## CaMg$_2$Zn$_9$ in C2/m, mercury substituting for zinc (HgZn) (site 2 of 3), substitution level 1/27
r2SCAN+SOC results
remark: doubtful: it includes the strain energy of another functional's geometry
substitution energy: 0.2 eV

## Sr$_2$VN$_3$ in C2/c, titanium substituting for vanadium (Ti$_\text{V}$), substitution level 1/4
GGA-PBEsol results
substitution energy: 1.2 eV

## Al$_2$S$_3$ in R$\bar{3}$, germanium substituting for aluminum (GeAl) (site 2 of 3), substitution level 1/16
HSE06 hybrid DFT results
substitution energy: 3.3 eV

## Cu$_2$CdGeSe$_2$Te$_2$ in C2, gallium substituting for germanium (GaGe), substitution level 1/4
HSE06 hybrid DFT results
remark: doubtful: it includes the strain energy of another functional's geometry
substitution energy: -0.4 eV

## 2H-NbSe$_2$ in P6$_3$/mmc, chlorine substituting for selenium (ClSe), substitution level 1/16
r2SCAN meta-GGA results
remark: doubtful: it includes the strain energy of another functional's geometry
substitution energy: -1.1 eV

## chalcopyrite CuBS$_2$, bismuth substituting for copper (BiCu), substitution level 1/8
r2SCAN meta-GGA results
substitution energy: 6.1 eV

## HfZr$_2$Ru$_3$ in P4/mmm, niobium substituting for hafnium (NbHf), substitution level 1/4
r2SCAN-L results
remark: doubtful: it includes the strain energy of another functional's geometry
substitution energy: 1.3 eV

## Nb3MnSe6 in P6322, S substituting for Se, 1 in 24
r2SCAN+rVV10 results
remark: doubtful: it includes the strain energy of another functional's geometry
substitution energy: -0.6 eV

## YSc$_3$Cu$_4$ in P4/mmm, titanium substituting for scandium (TiSc) (site 1 of 3), substitution level 1/12
HSE06 hybrid DFT results
substitution energy: 0.9 eV

## Ca$_3$Ag$_3$As$_2$Sb in P31m, zinc substituting for silver (ZnAg), substitution level 1/18
HSE06 hybrid DFT results
remark: doubtful
substitution energy: 0.8 eV

## Rh2Al5 in P63/mmc, Mg substituting for Al (next to 8 Al and 4 Rh), 1 in 20
rev-vdW-DF2 results
remark: doubtful: it includes the strain energy of another functional's geometry
substitution energy: 0.7 eV

## CuAlSeTe in Cc, Cl substituting for Te, 1 in 8
GGA-PBEsol results
remark: doubtful
substitution energy: 0.7 eV